Simulation summary

Compound & Symmetry & Case & Method & Remark & Spin-up minus spin-down electron count in the atom's Voronoi cell [electrons] \\
\hline
4H-SiC & P63mc & Pt on Si's site, 4H polytype, charge 0, spin 1, on the hexagonal site of Si, about Cs symmetry, nucleus: Si with 4 C at 1.85 to 1.89 Å, 3.13 Å from the atom with the most spin, mean of 2 alike & r2SCAN on HSE06 geometries & the ground state is unsure & 0.025 \\
cubic C & Fd$\bar{3}$m & substitutional zinc impurity, charge 0, spin 1, about C2v symmetry, nucleus: C with 4 C at 1.49 to 1.56 Å, 1.49 Å from the atom with the most spin, mean of 4 alike & r2SCAN on HSE06 geometries & - & 0.005 \\